Formula	Space group	Functional	Result
ZrRh2	P63/mmc	r2SCAN	shear modulus G 58.3 GPa; Young's modulus (Y) 160 GPa; Poisson's ratio (μ) 0.37; theoretical density 10.3 g/cm^3; inverse volume compressibility 203 GPa; A$_U$ 0.98
RbMgScF$_6$	Imma, #74	r2SCAN	calculated smallest valence-to-conduction band separation at the same k-point 7.00 eV